First-principles data

Nb3NiSi3 in Immm, temperature: 1600 / PET-MAD, by classical dynamics at 300 K / linear thermal expansion at 300 K in dynamics under a universal potential: 8.1 10⁻⁶/K
LaBi2SbO6 in P21, temperature: 2400 / PET-MAD, by classical dynamics at 300 K / linear thermal expansion at 300 K in dynamics under a universal potential: 25.5 10⁻⁶/K